{"formula": "amorphous InGaZnO4 of low density (5.53 g/cm³)", "case": "O atom (bonded to 1 In and 2 Ga at 1.84 to 2.11 Å), defect-free, quenched sample 8", "xc": "r2SCAN", "remark": "such values missed their lab check; a learned potential made the glass", "¹⁷O C_Q [MHz]": 5.33, "electric field gradient asymmetry parameter": 0.19}
{"formula": "α-quartz SiO2", "sg": "P3221", "case": "vacancy of Si next to interstitial H, charge 0, spin 1/2, about C1 symmetry, nucleus: O with 2 Si at 1.69 to 1.70 Å, part of the defect, 2.9 Å from the atom with the most spin", "xc": "r2SCAN on HSE06 geometries", "¹⁷O nuclear quadrupole coupling e²Qq/h [MHz]": -7.67, "net unpaired spin inside the atomic Voronoi polyhedron [electrons]": 0.000}
{"formula": "reaction Mo(CH2CHCH2)4(g) + NH3(g) → Mo(s) + 11/3 CH3CHCH2(g) + HCN(g)", "xc": "ωB97M-V with measured sublimation enthalpies", "remark": "this method missed its lab check", "298 K reaction enthalpy [eV]": -1.22}
{"formula": "substrate-free ZrO2 film with a thickness of 8 cation layers, cut parallel to the (101) plane of the polar Pca21 crystal", "case": "polar axis: c, surface substitution: one O by 2 F, substitutions per face: 3, cell area: 37 Å²", "xc": "r2SCAN+rVV10", "remark": "not checked against measurements; it may have no barrier to the lower form; only metastable", "layer-averaged cation Bader charge (cation layer 1, numbered from the positive face of the polarisation) [e]": 2.72, "layer-averaged cation Bader charge (cation layer 2, numbered from the positive face of the polarisation) [e]": 2.72, "layer-averaged cation Bader charge (cation layer 3, numbered from the positive face of the polarisation) [e]": 2.68, "layer-averaged cation Bader charge (cation layer 4, numbered from the positive face of the polarisation) [e]": 2.68, "layer-averaged cation Bader charge (cation layer 5, numbered from the positive face of the polarisation) [e]": 2.68, "layer-averaged cation Bader charge (cation layer 6, numbered from the positive face of the polarisation) [e]": 2.70}
{"formula": "Ti at the (21-31) twin boundary in hcp Ru", "case": "substituting for Ru 2.2 Å from the boundary plane, one solute atom per 0.93 nm²", "xc": "r2SCAN", "remark": "this method missed its lab check", "segregation energy relative to a substitutional site in bulk Ru (negative = favorable segregation) [eV]": -0.42}
{"formula": "a free-standing (001) film of 8 cation layers cut from polar orthorhombic (Pca21) HfO2", "case": "polar axis c, with 2 H2O taken up on each face and 1 × (H⁺ taken off on the positive face and H⁺ added on the negative face) per 26 Å² cell", "xc": "LDA on r2SCAN+rVV10 geometries", "remark": "not checked against measurements; rough, as the bare film leaves this phase", "cumulative H2O adsorption energy per cell on the initially bare film (negative if energetically favoured) [eV]": -7.788}
{"formula": "unsupported 2-cation-layer Hf0.5Zr0.5O2 (-111) slab cleaved from the monoclinic P21/c phase", "case": "Hf planes alternating with Zr planes, no capping or adsorbates", "xc": "one-shot HSE06 on r2SCAN+rVV10 orbitals and geometries", "remark": "not checked against measurements; the k-mesh can miss a band edge", "E_vac − E_VBM at the surface with the higher E_vac [eV]": 7.55, "IP (surface with the lower vacuum level) [eV]": 7.50, "electron affinity χ on the side with the higher vacuum level [eV]": 2.09, "EA (lower-vacuum-level face) [eV]": 2.04, "calculated band gap Eg (counting any surface states) [eV]": 5.46}
{"formula": "amorphous Si3N4 with 4.3 NH2 and 4.3 NH per nm²", "case": "reaction [C2H3O2]* + RuCpEt(CO)2 → [C2H3O2]Ru(C5H5)Et(CO)* + CO (RuCpEt(CO)2 = dicarbonyl(cyclopentadienyl)(ethyl)ruthenium) at a full inhibitor layer of acetic acid (bound by AcOH + NH2* → C2H3O2* + NH3; 4.3 per nm²), 1.16 nm² cell", "xc": "r2SCAN+rVV10", "remark": "not checked against measurements; its edge-sharing tetrahedra may be unusually reactive; one patch of a glass that a learned potential made; the slab has a lower form", "reaction energy from the separated reactants to the adsorbed products [eV]": 1.13}
{"formula": "C1 W1", "sg": "P-6m2, no. 187", "case": "random substitution of carbon by chlorine, defect-to-lattice-site ratio 5.9:100, corresponding to 12% of the carbon positions", "xc": "PBEsol", "root mean square deviation (RMSD) of atomic positions from the lattice sites [Å]": 0.07, "largest principal strain against the perfect crystal at equal volume (in any cell, uncertain by up to 2 points) [%]": 0.2}
{"formula": "La3 Sn7", "sg": "Cmmm, no. 65", "case": "r2SCAN cell and atomic positions, with b > c > a", "xc": "LAK", "ρλ along the a axis at constant λ [×10⁻¹⁶ Ω m²]": 19.9, "ρλ along the b axis at constant λ [×10⁻¹⁶ Ω m²]": 30.7, "c-axis ρ₀λ figure of merit in the constant-mean-free-path approximation [×10⁻¹⁶ Ω m²]": 23.1, "resistivity-mean free path product ρλ in the constant-λ approximation (from the orientationally averaged conductivity) [×10⁻¹⁶ Ω m²]": 23.8}
{"formula": "amorphous InGaZnO_x (In/Ga/Zn molar ratio 2/3/1)", "case": "Ga atom (bonded to 5 O at 1.80 to 2.16 Å), defect-free quenched configuration #1", "xc": "r2SCAN", "remark": "such values missed their lab check; a learned potential made the glass", "nuclear quadrupole coupling constant C_Q of ⁷¹Ga [MHz]": -12.2, "electric field gradient asymmetry parameter": 0.33}
{"formula": "transition state for the gas-phase addition reaction WOCl4 + SiH4 → W(SiH3)(OH)Cl4", "case": "on the singlet potential energy surface", "xc": "ωB97X-D3(BJ)", "magnitude of the imaginary wavenumber [1/cm]": 1498, "length of the additional W-H bond between the two reactants [Å]": 1.89, "Mayer bond order for the additional inter-reactant W-H bond": 0.21, "sum of Hirshfeld atomic charges Σq over the fragment from reactant 1 [e]": -0.12}
{"formula": "gas-phase dissociative electron attachment e⁻ + BMe2(NH3) → BMe(NH3) + CH3⁻", "xc": "ωB97M-V//ωB97X-D3(BJ)", "remark": "not checked against measurements", "thermodynamic threshold energy at 0 K [eV]": 3.54}
{"formula": "the aqueous conversion of [Cr(OH)(H2O)4]⁺ (square pyramidal, quintet) to [Cr(OH)(H2O)3]⁺ (square planar, quintet)", "case": "balanced by liquid water", "xc": "PBE0-D3(BJ)/SMD//B3LYP-D4 with no outer waters", "remark": "not checked against measurements", "ΔG⦵ at 25 °C [kJ mol⁻¹]": 2.3}
{"formula": "(001)Si/SiO2 structure (model no. 3)", "case": "Si atom (bonded to 4 Si at 2.34 to 2.35 Å; 2.6 Å from the defect's centre; 8.8 Å into the Si from the interface) at interstitial H (charge -1; 8.9 Å into the Si from the interface) in a stack", "xc": "HSE06 ΔSCF", "remark": "atoms' shifts narrowly missed their lab check; one small model of the interface; the frozen core made Si's shifts 12% too large in test molecules", "Si 2p XPS chemical shift from the mean binding energy inside the defect-free silicon [eV]": -0.60}
{"formula": "near-interface N vacancy in SiO2/Si3N4", "case": "3.1 Å into the amorphous Si3N4 from interface 1, site bonded to 3 Si, EF at the VBM of amorphous Si3N4, vs. N2 molecules", "xc": "HISS", "remark": "one site in one model; not checked against measurements", "defect formation energy in charge state +3 [eV]": 0.12, "defect formation energy in charge state +2 [eV]": 1.09, "defect formation energy in charge state +1 [eV]": 1.84, "defect formation energy in charge state 0 [eV]": 4.24, "defect formation energy in charge state -1 [eV]": 7.59}